Simulation summary

Crystal	Symmetry	System	Functional	Remark	Result
tetragonal PtRh$_{2}$S$_{4}$	I4$_{1}$/amd, tetragonal	As dopant on a S site, 1/16 substitution	r2SCAN+SOC	-	N(E) within ~0.4 eV of E$_{F}$ 0.497 states/eV per atom
hexagonal La$_{2}$Ni$_{2}$GeAs	P$\bar{6}$m2, hexagonal	Sr dopant on a La site, 1/8 substitution	PBEsol	-	N(E) within ~0.4 eV of E$_{F}$ 0.729 states/eV per atom
cubic V$_{4}$SbSe$_{8}$	F$\bar{4}$3m, cubic	(001) slab, film 10.2 angstroms in thickness	HSE06	-	N(E) within ~0.2 eV of E$_{F}$ 0.127 states/eV per atom; spin polarisation near the Fermi level 17.81 %; largest atomic spin magnetic moment 2.172 μ_B
Cu3Au-type MnNi$_{3}$	-	Ir dopant on a Ni site, 1/24 substitution	r2SCAN	-	a-axis lattice constant 3.562 Å; average nearest-neighbor distance at the 12-coordinate dopant site 2.551 Å; lattice volume change on a per-atom basis 1.191 %
TaRhNiCu	I-4m2	(100) surface, 3.8 Å film	HSE06	-	work function 4.96 eV
rhombohedral Ga$_{4}$Al$_{3}$As$_{7}$	R3, rhombohedral	neutral As vacancy defect (next to 1 Al and 3 Ga), 42 atoms/cell	r2SCAN	-	avg. 1NN radial relaxation around the defect (+ outward, − inward) -0.206 Å; maximum change in position of a host atom 0.552 Å
hexagonal Ba$_{2}$SrAu$_{6}$	P6/mmm, hexagonal	-	PBEsol	-	compression modulus 55 GPa
orthorhombic BiInS$_{3}$	Pnma, orthorhombic	-	PBEsol	-	formation energy -0.51 eV per atom
trigonal ZrTiVN$_{3}$	P3m1, trigonal	C dopant on a N site (next to 3 V and 3 Zr), 16.7% C substitution	LAK	-	N(E) within ~0.4 eV of E$_{F}$ 0.465 states/eV per atom
orthorhombic MgCd$_{2}$S$_{2}$Se	Imm2, orthorhombic	As dopant on a Se site, 1/5 substitution	PBEsol	-	M$_{tot}$ per cell 1 μ_B; largest atomic spin magnetic moment 0.307 μ_B
rhombohedral La$_{4}$AsTe$_{3}$	R$\bar{3}$m, rhombohedral	(10$\bar{1}$0) slab, film 3.8 angstroms in thickness	PBEsol	-	N(E) within ~0.2 eV of E$_{F}$ 1.048 states/eV per atom
TiN	-	Rh dopant on a Ti site, 1/16 substitution	PBEsol	-	N(E) within ~0.4 eV of E$_{F}$ 0.463 states/eV per atom
tetragonal SrRhCoAs$_{2}$	I$\bar{4}$m2, tetragonal	-	PET-OMat-S (machine-learned potential)	without LO-TO splitting	highest Γ-point phonon frequency 258 cm^-1
orthorhombic PuBr$_{3}$	Cmcm, orthorhombic	two-dimensional crystal, 2-layer slab	LDA+U	-	calculated electronic band gap 1.80 eV
monoclinic RuCo$_{2}$Ni$_{3}$Cu$_{2}$	C2/m, monoclinic	-	r2SCAN	-	net magnetic moment μ 0.91 μB per atom
rhombohedral KTbS$_{2}$	R$\bar{3}$m, rhombohedral	(11$\bar{2}$0) slab, film 4.0 angstroms in thickness	HSE06	-	largest atomic spin magnetic moment 5.915 μ_B